Relaxed structures from a DFT study of Mn substituting for Al at the coincidence interface of Al3Sc(111) with N-terminated WC-type TaN(0001)

They can include metastable forms and reference structures, such as a clean host or a free molecule. Learned potentials proposed many of the starting structures, and made any amorphous part.

A periodic cell (Al53MnN48Sc18Ta36, net moment 3.2 μB), relaxed in r2SCAN with the first 36 atoms held:
156
Lattice="8.6688 5.0049 0 -8.6688 5.0049 0 -2.8896 1.6683 22.9648" pbc="T T T"
Ta -2.89 1.668 19.296
Ta -7.229 4.173 19.303
Ta -4.33 4.173 19.303
Ta -1.45 4.173 19.303
Ta 1.45 4.173 19.303
Ta -8.669 6.667 19.303
Ta -5.779 6.673 19.296
Ta -2.89 6.667 19.303
Ta 0 6.673 19.296
Ta 2.89 6.667 19.303
Ta -4.339 9.178 19.303
Ta -1.44 9.178 19.303
N -5.779 3.336 20.667
N -2.89 3.285 20.737
N 0 3.336 20.667
N -10.158 5.864 20.737
N -7.18 5.864 20.737
N -4.378 5.864 20.737
N -1.401 5.864 20.737
N 1.401 5.864 20.737
N 4.379 5.864 20.737
N -5.779 8.29 20.737
N -2.89 8.341 20.667
N 0 8.29 20.737
Al -4.363 2.518 21.874
Al -1.417 2.518 21.874
Al -5.779 4.972 21.874
Al 0 4.972 21.874
Al -7.252 7.523 21.874
Al -4.307 7.523 21.874
Al -1.473 7.523 21.874
Al 1.473 7.523 21.874
Al -2.89 9.977 21.874
Sc -8.669 5.004 22.115
Sc -2.89 5.004 22.115
Sc 2.89 5.004 22.115
Sc -2.886 1.668 1.32
Sc -5.777 6.67 1.318
Sc 0 6.666 1.319
Al 0.005 1.633 1.427
Al -4.312 4.181 1.433
Al -1.467 4.184 1.43
Al 1.476 4.183 1.428
Al 4.317 4.184 1.429
Al -2.887 6.644 1.429
Al 2.894 6.646 1.431
Al -1.421 9.185 1.432
Al 1.423 9.184 1.429
Al -4.319 2.498 3.772
Al -1.452 2.495 3.767
Al 1.464 2.491 3.755
Al -5.772 5.006 3.764
Sc -2.883 5 3.775
Al 0.002 5.015 3.768
Sc 2.895 5.003 3.773
Al 5.784 5.008 3.763
Al -4.332 7.499 3.763
Al -1.433 7.496 3.772
Al 1.444 7.501 3.76
Sc 0.004 10.005 3.773
Al -1.448 0.838 6.128
Sc 0.031 3.319 6.117
Al 2.898 3.326 6.13
Al -7.211 5.837 6.131
Al -4.331 5.836 6.126
Al 1.439 5.838 6.128
Al 4.348 5.846 6.122
Al 0 8.325 6.12
Sc -5.775 3.336 6.165
Al -2.853 3.352 6.186
Al -1.438 5.799 6.186
Sc -2.887 8.34 6.165
Al -0.024 1.73 8.518
Al 4.348 4.141 8.516
Al -7.189 4.174 8.518
Al -4.283 4.16 8.51
Al 1.381 4.163 8.516
Al -2.855 6.637 8.512
Sc 5.755 6.63 8.503
Sc -5.769 6.669 8.499
Sc 0.026 6.716 8.503
Al 2.892 6.693 8.518
Al -1.458 9.166 8.516
Mn -1.408 4.15 8.567
Sc -8.672 5.007 10.773
Sc -2.887 5.004 10.786
Sc 2.886 5.007 10.772
Al -4.285 2.478 10.918
Al -1.484 2.517 10.884
Al 1.493 2.476 10.922
Al -0.031 5.032 10.885
Al -5.776 5.054 10.918
Al 5.782 5.068 10.926
Al -4.375 7.482 10.917
Al -1.398 7.479 10.918
Al 1.392 7.475 10.926
N 0.007 3.334 12.019
N -2.889 8.345 12.003
N 2.888 8.341 12.003
N -2.892 3.303 12.11
N -10.141 5.865 12.102
N -7.194 5.856 12.107
N -4.366 5.859 12.112
N -1.415 5.861 12.11
N 1.409 5.852 12.102
N 4.362 5.855 12.111
N -5.778 8.309 12.108
N 0 8.312 12.112
Ta -2.889 1.669 13.518
Ta -7.227 4.173 13.499
Ta -4.334 4.172 13.499
Ta -1.446 4.172 13.497
Ta 1.446 4.173 13.498
Ta -8.669 6.672 13.497
Ta -5.779 6.674 13.521
Ta -2.89 6.672 13.499
Ta 0 6.673 13.518
Ta 2.889 6.67 13.496
Ta -4.337 9.178 13.499
Ta -1.442 9.179 13.496
N 0 3.337 14.95
N -5.78 3.337 14.95
N -2.89 3.342 14.957
N -10.109 5.837 14.958
N -7.229 5.837 14.959
N -4.33 5.837 14.958
N -1.45 5.837 14.957
N 1.449 5.837 14.958
N 4.329 5.837 14.958
N -5.779 8.347 14.959
N -2.89 8.343 14.95
N 0 8.347 14.958
Ta -2.89 1.668 16.405
Ta -7.224 4.171 16.401
Ta -4.335 4.17 16.401
Ta -1.445 4.171 16.401
Ta 1.444 4.171 16.401
Ta -8.669 6.674 16.401
Ta -5.78 6.673 16.406
Ta -2.89 6.674 16.401
Ta 0 6.673 16.405
Ta 2.889 6.673 16.401
Ta -4.334 9.176 16.401
Ta -1.445 9.176 16.401
N -5.779 3.336 17.846
N 0 3.336 17.846
N -2.89 8.341 17.846
N -2.89 3.34 17.85
N -10.111 5.837 17.85
N -7.227 5.837 17.851
N -4.332 5.837 17.851
N -1.448 5.837 17.851
N 1.447 5.837 17.85
N 4.332 5.838 17.85
N -5.779 8.345 17.85
N 0 8.345 17.85

A periodic cell (Al53MnN48Sc18Ta36, net moment 3.4 μB), relaxed in r2SCAN with the first 36 atoms held:
156
Lattice="8.6688 5.0049 0 -8.6688 5.0049 0 -2.8896 1.6683 22.9648" pbc="T T T"
Ta -2.89 1.668 19.296
Ta -7.229 4.173 19.303
Ta -4.33 4.173 19.303
Ta -1.45 4.173 19.303
Ta 1.45 4.173 19.303
Ta -8.669 6.667 19.303
Ta -5.779 6.673 19.296
Ta -2.89 6.667 19.303
Ta 0 6.673 19.296
Ta 2.89 6.667 19.303
Ta -4.339 9.178 19.303
Ta -1.44 9.178 19.303
N -5.779 3.336 20.667
N -2.89 3.285 20.737
N 0 3.336 20.667
N -10.158 5.864 20.737
N -7.18 5.864 20.737
N -4.378 5.864 20.737
N -1.401 5.864 20.737
N 1.401 5.864 20.737
N 4.379 5.864 20.737
N -5.779 8.29 20.737
N -2.89 8.341 20.667
N 0 8.29 20.737
Al -4.363 2.518 21.874
Al -1.417 2.518 21.874
Al -5.779 4.972 21.874
Al 0 4.972 21.874
Al -7.252 7.523 21.874
Al -4.307 7.523 21.874
Al -1.473 7.523 21.874
Al 1.473 7.523 21.874
Al -2.89 9.977 21.874
Sc -8.669 5.004 22.115
Sc -2.89 5.004 22.115
Sc 2.89 5.004 22.115
Sc -5.776 6.67 1.315
Sc 0.003 6.669 1.317
Sc 5.782 6.67 1.317
Al 0.004 1.637 1.429
Al -7.243 4.181 1.431
Al -4.311 4.18 1.432
Al -1.467 4.184 1.427
Al 1.471 4.181 1.43
Al 4.315 4.182 1.429
Al -2.886 6.644 1.429
Al 2.894 6.644 1.429
Al -1.42 9.185 1.431
Al -1.446 2.494 3.759
Al 1.458 2.493 3.763
Al -5.774 5.009 3.762
Sc -2.884 5 3.769
Al 0.005 5.01 3.761
Sc 2.894 5.001 3.77
Al 5.785 5.011 3.766
Al -4.335 7.499 3.761
Al -1.431 7.5 3.763
Al 1.443 7.499 3.764
Al 4.347 7.498 3.763
Sc 0.005 10.005 3.77
Al -1.439 0.836 6.126
Al -2.884 3.324 6.125
Al 2.894 3.325 6.125
Al -7.212 5.84 6.125
Al -4.334 5.838 6.118
Al -1.431 5.839 6.124
Al 1.444 5.832 6.125
Al 4.346 5.835 6.127
Al 0.009 8.331 6.126
Sc 0.002 3.335 6.154
Sc -2.881 8.34 6.167
Sc 2.897 8.335 6.168
Sc -2.878 1.666 8.497
Al 0.039 1.691 8.528
Al 1.443 4.124 8.53
Al -7.203 4.158 8.52
Al -4.336 4.153 8.511
Al -1.425 4.159 8.522
Al 4.357 4.16 8.52
Sc -5.739 6.65 8.471
Al -2.875 6.683 8.51
Sc 0.008 6.665 8.497
Al 2.895 6.675 8.52
Al -1.442 9.171 8.518
Sc -8.66 5.017 10.781
Sc -2.897 5.011 10.768
Sc 2.885 4.993 10.78
Al -1.474 2.493 10.928
Mn 1.448 2.502 10.857
Al -5.792 5.045 10.936
Al -0.004 5.036 10.928
Al 5.785 5.061 10.923
Al -4.375 7.5 10.935
Al -1.39 7.482 10.927
Al 1.401 7.475 10.922
Al 4.383 7.474 10.927
N -2.878 8.345 12.006
N 2.893 8.332 12.007
N -2.898 3.306 12.11
N -0.058 3.37 12.052
N -7.188 5.819 12.12
N -10.142 5.859 12.11
N -4.371 5.861 12.105
N -1.421 5.862 12.11
N 1.414 5.855 12.11
N 4.368 5.858 12.109
N -5.743 8.322 12.121
N 0.001 8.305 12.11
Ta -2.889 1.67 13.523
Ta -4.335 4.173 13.5
Ta -1.456 4.178 13.505
Ta 1.447 4.167 13.487
Ta -8.664 6.674 13.486
Ta -5.783 6.676 13.51
Ta -2.891 6.673 13.5
Ta -0.001 6.673 13.523
Ta 2.89 6.668 13.502
Ta -4.33 9.182 13.501
Ta -1.44 9.178 13.502
Ta 1.442 9.169 13.501
N -0.001 3.338 14.948
N -2.893 3.342 14.962
N -10.107 5.838 14.959
N -7.229 5.836 14.955
N -4.333 5.838 14.959
N -1.451 5.84 14.962
N 1.449 5.834 14.959
N 4.33 5.838 14.961
N -5.779 8.348 14.955
N -2.888 8.342 14.954
N -0.001 8.346 14.962
N 2.89 8.34 14.954
Ta -2.89 1.669 16.407
Ta -7.224 4.17 16.402
Ta -4.336 4.171 16.402
Ta -1.445 4.171 16.403
Ta 1.444 4.17 16.398
Ta -8.669 6.674 16.398
Ta -5.78 6.674 16.403
Ta -2.891 6.674 16.402
Ta 0 6.673 16.407
Ta 2.889 6.673 16.402
Ta -4.334 9.176 16.402
Ta -1.445 9.176 16.402
N -5.78 3.336 17.847
N 0 3.336 17.845
N -5.779 8.345 17.85
N -2.89 8.342 17.847
N -2.89 3.34 17.851
N -10.111 5.838 17.851
N -7.227 5.838 17.85
N -4.333 5.838 17.851
N -1.448 5.838 17.852
N 1.447 5.836 17.851
N 4.332 5.837 17.851
N 0 8.345 17.851

A slab (Al53MnN48Sc18Ta36, net moment 1.1 μB), relaxed in r2SCAN with the first 36 atoms held:
156
Lattice="8.6688 5.0049 0 -8.6688 5.0049 0 0 0 34.59" pbc="T T F"
Ta 0 1.662 13.432
Ta -7.229 4.173 13.432
Ta -4.33 4.173 13.432
Ta -1.45 4.173 13.432
Ta 1.45 4.173 13.432
Ta 4.33 4.173 13.432
Ta 7.229 4.173 13.432
Ta -5.779 6.672 13.426
Ta -2.89 6.667 13.432
Ta 0 6.672 13.426
Ta 2.89 6.667 13.432
Ta 5.779 6.672 13.426
N -5.779 3.336 14.796
N 0 3.336 14.796
N 5.779 3.336 14.796
N -1.489 0.859 14.867
N 1.489 0.859 14.867
N -2.89 3.285 14.867
N 2.89 3.285 14.867
N -4.378 5.864 14.867
N -1.401 5.864 14.867
N 1.401 5.864 14.867
N 4.379 5.864 14.867
N 0 8.29 14.867
Al -4.363 2.518 16.003
Al -1.417 2.518 16.003
Al 1.417 2.518 16.003
Al 4.362 2.518 16.003
Al -5.779 4.972 16.003
Al 0 4.972 16.003
Al 5.779 4.972 16.003
Al -1.473 7.523 16.003
Al 1.473 7.523 16.003
Sc 0 -0.001 16.244
Sc -2.89 5.004 16.244
Sc 2.89 5.004 16.244
Mn 1.444 2.504 5.359
N 1.444 0.888 6.414
N 0.044 3.311 6.414
N 2.844 3.311 6.414
N -1.437 0.839 6.502
N -2.871 3.325 6.48
N 5.759 3.325 6.48
N -5.779 3.36 6.48
N -4.343 5.845 6.502
N -1.426 5.829 6.48
N 1.444 5.831 6.502
N 4.315 5.828 6.48
N -0.001 8.365 6.48
Ta -4.323 4.167 7.54
Ta 7.212 4.167 7.54
Ta -2.882 6.664 7.539
Ta 0.003 6.683 7.54
Ta 2.887 6.684 7.539
Ta 5.771 6.665 7.54
Ta -0.022 1.655 7.637
Ta -7.224 4.188 7.561
Ta -1.429 4.161 7.562
Ta 1.445 4.195 7.638
Ta 4.318 4.161 7.561
Ta -5.758 6.66 7.638
N -1.444 0.833 9.145
N -2.888 3.339 9.128
N 0 3.336 9.124
N 2.891 3.336 9.124
N 5.779 3.339 9.127
N -7.224 5.837 9.124
N -4.334 5.838 9.145
N -1.447 5.835 9.128
N 1.445 5.837 9.145
N 4.337 5.835 9.128
N 0.004 8.339 9.128
N 2.887 8.339 9.127
Ta -2.89 1.668 10.531
Ta -0.001 1.667 10.543
Ta -4.335 4.169 10.53
Ta -1.447 4.171 10.53
Ta 1.445 4.172 10.543
Ta 4.337 4.172 10.53
Ta -5.778 6.672 10.543
Ta -2.889 6.673 10.53
Ta -0.001 6.673 10.531
Ta 2.891 6.673 10.53
Ta -1.445 9.174 10.53
Ta 1.445 9.172 10.53
N -2.89 3.338 11.993
N -0.001 3.337 11.992
N 2.891 3.339 11.996
N 5.78 3.336 11.988
N -7.226 5.835 11.996
N -4.33 5.836 11.995
N -1.447 5.837 11.993
N 1.448 5.839 11.995
N 4.333 5.837 11.993
N 7.225 5.836 11.995
N 0 8.343 11.993
N 2.89 8.341 11.988
Sc 0 3.335 18.419
Sc -2.889 8.34 18.413
Sc 2.89 8.339 18.414
Al -1.469 0.848 18.529
Al 1.471 0.85 18.526
Al -2.891 3.306 18.526
Al 2.889 3.302 18.524
Al -4.356 5.851 18.534
Al -1.422 5.853 18.528
Al 1.421 5.852 18.529
Al 4.36 5.855 18.526
Al -0.002 8.306 18.522
Sc -2.89 1.67 20.866
Al -0.004 1.68 20.867
Sc 2.884 1.671 20.87
Al -4.342 4.167 20.864
Al -1.442 4.169 20.867
Al 1.433 4.169 20.866
Al 4.335 4.171 20.856
Al 7.217 4.168 20.858
Al -2.89 6.683 20.865
Sc -0.002 6.672 20.867
Al 2.888 6.682 20.861
Al 1.445 9.174 20.856
Al -4.328 2.504 23.238
Al -1.438 2.513 23.241
Al 1.436 2.509 23.249
Al 4.338 2.515 23.219
Al -5.786 4.997 23.22
Sc -2.898 5.013 23.242
Al -0.003 4.996 23.244
Sc 2.888 5.013 23.235
Al 5.777 5.005 23.226
Sc 8.664 5.005 23.234
Al -1.442 7.504 23.238
Al 1.444 7.51 23.224
Sc 5.78 3.352 25.546
Sc 2.878 8.337 25.544
Al -1.434 0.842 25.629
Sc -0.012 3.347 25.646
Al -2.906 3.376 25.639
Al 2.903 3.37 25.615
Al -7.242 5.815 25.615
Al -4.34 5.843 25.606
Al -1.485 5.836 25.645
Al 1.444 5.83 25.629
Al 4.304 5.826 25.654
Al -0.002 8.381 25.653
Sc -2.844 1.707 27.944
Sc -0.006 6.624 27.945
Sc -5.762 6.67 27.908
Al 0.062 1.493 27.979
Al -4.371 4.193 28.031
Al 1.632 4.213 27.981
Al -2.923 6.703 28.036
Al 4.368 4.192 28.085
Al 2.927 6.674 28.109
Al 1.446 9.143 28.089
Al -1.422 9.151 28.109

A slab (Al53MnN48Sc18Ta36, net moment 4 μB), relaxed in r2SCAN with the first 36 atoms held:
156
Lattice="8.6688 5.0049 0 -8.6688 5.0049 0 0 0 34.59" pbc="T T F"
Ta 0 1.662 13.432
Ta -7.229 4.173 13.432
Ta -4.33 4.173 13.432
Ta -1.45 4.173 13.432
Ta 1.45 4.173 13.432
Ta 4.33 4.173 13.432
Ta 7.229 4.173 13.432
Ta -5.779 6.672 13.426
Ta -2.89 6.667 13.432
Ta 0 6.672 13.426
Ta 2.89 6.667 13.432
Ta 5.779 6.672 13.426
N -5.779 3.336 14.796
N 0 3.336 14.796
N 5.779 3.336 14.796
N -1.489 0.859 14.867
N 1.489 0.859 14.867
N -2.89 3.285 14.867
N 2.89 3.285 14.867
N -4.378 5.864 14.867
N -1.401 5.864 14.867
N 1.401 5.864 14.867
N 4.379 5.864 14.867
N 0 8.29 14.867
Al -4.363 2.518 16.003
Al -1.417 2.518 16.003
Al 1.417 2.518 16.003
Al 4.362 2.518 16.003
Al -5.779 4.972 16.003
Al 0 4.972 16.003
Al 5.779 4.972 16.003
Al -1.473 7.523 16.003
Al 1.473 7.523 16.003
Sc 0 -0.001 16.244
Sc -2.89 5.004 16.244
Sc 2.89 5.004 16.244
N -1.448 0.842 6.5
N 1.442 0.842 6.5
N -5.783 3.344 6.499
N -2.893 3.344 6.5
N -0.003 3.344 6.499
N 2.886 3.344 6.5
N 5.776 3.344 6.499
N -4.338 5.847 6.5
N -1.448 5.847 6.5
N 1.441 5.847 6.5
N 4.331 5.847 6.5
N -0.003 8.349 6.5
Ta -2.889 1.667 7.559
Ta 0.001 1.667 7.558
Ta -7.223 4.169 7.557
Ta -4.333 4.169 7.557
Ta -1.444 4.17 7.557
Ta 1.446 4.17 7.557
Ta 4.335 4.169 7.557
Ta -5.778 6.672 7.559
Ta -2.889 6.672 7.558
Ta 0.001 6.672 7.559
Ta 2.891 6.672 7.558
Ta -1.444 9.175 7.557
N -2.889 3.335 9.135
N 0.001 3.334 9.134
N 2.891 3.335 9.135
N -7.223 5.837 9.135
N -4.333 5.837 9.135
N -1.444 5.837 9.135
N 1.446 5.837 9.135
N 4.335 5.837 9.135
N 7.225 5.837 9.135
N -2.889 8.339 9.134
N 0.001 8.339 9.135
N 2.891 8.339 9.134
Ta -2.89 1.668 10.534
Ta 0 1.668 10.534
Ta 2.89 1.668 10.534
Ta -7.224 4.17 10.534
Ta -4.334 4.17 10.534
Ta -1.445 4.17 10.534
Ta 1.445 4.17 10.534
Ta 4.335 4.17 10.534
Ta 7.224 4.17 10.534
Ta -2.889 6.673 10.534
Ta 0 6.673 10.535
Ta 2.89 6.673 10.534
N -1.442 0.832 11.996
N -5.779 3.336 11.99
N -2.889 3.338 11.996
N 0 3.336 11.99
N 2.89 3.338 11.996
N 5.779 3.336 11.99
N -7.226 5.837 11.996
N -4.332 5.837 11.995
N -1.447 5.837 11.996
N 1.448 5.837 11.996
N 4.332 5.837 11.995
N 0 8.343 11.996
Sc -5.779 3.336 18.417
Sc 0.001 3.335 18.415
Sc -2.89 8.339 18.417
Al 1.47 0.85 18.528
Al -2.89 3.299 18.522
Al 2.888 3.303 18.526
Al -4.36 5.854 18.53
Al -1.416 5.855 18.525
Al 1.422 5.853 18.53
Al 4.359 5.852 18.529
Al 7.2 5.852 18.529
Al 0 8.309 18.526
Al 0 1.676 20.865
Sc 2.888 1.669 20.874
Al -7.219 4.171 20.866
Al -4.348 4.167 20.863
Al -1.435 4.164 20.852
Al 1.439 4.167 20.863
Al 4.336 4.164 20.866
Al 7.218 4.17 20.86
Al -2.894 6.687 20.864
Sc -0.002 6.677 20.868
Al 2.887 6.679 20.861
Sc 5.774 6.672 20.869
Sc -0.004 0.006 23.237
Al -4.344 2.512 23.232
Al -1.443 2.507 23.232
Al 1.435 2.508 23.236
Sc -2.875 4.998 23.199
Al -0.002 5.002 23.234
Sc 2.885 5.007 23.238
Al 5.773 5 23.228
Al -1.457 7.511 23.232
Al 1.447 7.516 23.227
Al -5.764 5.021 23.281
Al -4.339 7.487 23.278
Al -1.417 0.841 25.628
Sc -0.016 3.348 25.572
Al 2.9 3.336 25.646
Al -2.926 3.414 25.62
Sc 5.793 3.381 25.573
Al -7.216 5.834 25.648
Al -1.527 5.837 25.621
Al 1.454 5.813 25.628
Al 4.296 5.828 25.629
Sc 2.859 8.311 25.574
Al -0.008 8.383 25.625
Mn -4.343 5.847 25.659
Sc -2.908 1.682 27.902
Sc -0.018 6.688 27.901
Sc 2.849 1.694 28.009
Al -4.327 4.21 28.02
Al -2.915 6.651 28.018
Al -0.035 1.65 28.082
Al -7.274 4.199 28.088
Al -1.489 4.2 28.061
Al 1.449 4.216 28.077
Al 4.288 4.204 28.083
Al 7.229 4.201 28.072
Al 2.87 6.657 28.073

A slab (Al53MnN48Sc18Ta36, net moment 4.1 μB), relaxed in r2SCAN with the first 36 atoms held:
156
Lattice="8.6688 5.0049 0 -8.6688 5.0049 0 0 0 34.59" pbc="T T F"
Ta 0 1.662 13.432
Ta -7.229 4.173 13.432
Ta -4.33 4.173 13.432
Ta -1.45 4.173 13.432
Ta 1.45 4.173 13.432
Ta 4.33 4.173 13.432
Ta 7.229 4.173 13.432
Ta -5.779 6.672 13.426
Ta -2.89 6.667 13.432
Ta 0 6.672 13.426
Ta 2.89 6.667 13.432
Ta 5.779 6.672 13.426
N -5.779 3.336 14.796
N 0 3.336 14.796
N 5.779 3.336 14.796
N -1.489 0.859 14.867
N 1.489 0.859 14.867
N -2.89 3.285 14.867
N 2.89 3.285 14.867
N -4.378 5.864 14.867
N -1.401 5.864 14.867
N 1.401 5.864 14.867
N 4.379 5.864 14.867
N 0 8.29 14.867
Al -4.363 2.518 16.003
Al -1.417 2.518 16.003
Al 1.417 2.518 16.003
Al 4.362 2.518 16.003
Al -5.779 4.972 16.003
Al 0 4.972 16.003
Al 5.779 4.972 16.003
Al -1.473 7.523 16.003
Al 1.473 7.523 16.003
Sc 0 -0.001 16.244
Sc -2.89 5.004 16.244
Sc 2.89 5.004 16.244
N -1.448 0.842 6.499
N 1.442 0.842 6.499
N -5.783 3.344 6.499
N -2.893 3.344 6.499
N -0.003 3.345 6.499
N 2.886 3.344 6.499
N 5.776 3.344 6.499
N -4.338 5.847 6.5
N -1.448 5.847 6.499
N 1.441 5.847 6.5
N 4.331 5.847 6.499
N -0.003 8.349 6.499
Ta -2.889 1.667 7.559
Ta 0.001 1.667 7.557
Ta -7.223 4.169 7.557
Ta -4.333 4.169 7.557
Ta -1.444 4.17 7.557
Ta 1.446 4.17 7.557
Ta 4.335 4.17 7.557
Ta -5.778 6.672 7.559
Ta -2.889 6.672 7.557
Ta 0.001 6.672 7.559
Ta 2.891 6.672 7.557
Ta -1.444 9.175 7.557
N -2.889 3.335 9.134
N 0.001 3.334 9.134
N 2.891 3.335 9.134
N -7.223 5.837 9.134
N -4.333 5.837 9.134
N -1.444 5.837 9.134
N 1.446 5.837 9.134
N 4.335 5.837 9.134
N 7.225 5.837 9.134
N -2.889 8.339 9.134
N 0.001 8.34 9.134
N 2.891 8.339 9.134
Ta -2.89 1.668 10.534
Ta 0 1.668 10.534
Ta 2.89 1.668 10.534
Ta -7.224 4.17 10.534
Ta -4.334 4.17 10.534
Ta -1.445 4.17 10.534
Ta 1.445 4.17 10.534
Ta 4.335 4.17 10.534
Ta 7.224 4.17 10.534
Ta -2.889 6.673 10.534
Ta 0 6.673 10.535
Ta 2.89 6.673 10.534
N -1.442 0.832 11.995
N -5.779 3.336 11.99
N -2.889 3.338 11.995
N 0 3.336 11.99
N 2.89 3.338 11.995
N 5.779 3.336 11.99
N -7.226 5.837 11.995
N -4.332 5.837 11.995
N -1.447 5.837 11.995
N 1.448 5.837 11.995
N 4.332 5.837 11.995
N 0 8.343 11.995
Sc 0.001 3.335 18.418
Sc 5.779 3.336 18.415
Sc 2.889 8.34 18.415
Al -1.47 0.85 18.528
Al 1.47 0.849 18.528
Al -2.891 3.304 18.525
Al 2.889 3.303 18.524
Al -4.358 5.853 18.531
Al -1.421 5.854 18.528
Al 1.42 5.854 18.529
Al 4.358 5.854 18.528
Al -0.002 8.309 18.526
Sc -2.892 1.671 20.867
Al -0.002 1.677 20.864
Sc 2.887 1.67 20.868
Al -7.22 4.168 20.861
Al -4.343 4.168 20.863
Al -1.444 4.17 20.863
Al 1.437 4.169 20.863
Al 4.338 4.168 20.86
Al 7.216 4.167 20.861
Al -2.891 6.683 20.864
Sc -0.002 6.674 20.868
Al 2.889 6.683 20.863
Sc -0.005 0.002 23.236
Al -4.341 2.508 23.232
Al -1.446 2.507 23.233
Al 1.441 2.506 23.233
Al 4.338 2.511 23.229
Al -5.783 5 23.231
Sc -2.893 5.01 23.242
Al -0.004 5.007 23.236
Sc 2.886 5.011 23.236
Al 5.776 5.002 23.231
Al -1.452 7.511 23.232
Al 1.447 7.514 23.23
Al 1.414 0.823 25.633
Sc -5.788 3.343 25.571
Sc -0.006 3.342 25.57
Sc 5.771 3.344 25.569
Al 2.886 3.374 25.632
Al -4.318 5.831 25.634
Al 1.466 5.834 25.63
Al 4.303 5.83 25.631
Al 7.24 5.827 25.628
Al -0.006 8.377 25.628
Al -2.894 3.367 25.651
Al -1.47 5.831 25.654
Sc 2.892 1.67 27.923
Sc 0.013 6.704 27.933
Sc 5.761 6.653 27.931
Al -0.011 1.625 28.044
Mn -1.471 4.189 28.001
Al 1.478 4.209 28.045
Al -7.242 4.202 28.088
Al -4.303 4.177 28.07
Al 4.301 4.175 28.087
Al -2.879 6.65 28.069
Al 2.895 6.652 28.081
Al -1.422 9.187 28.081
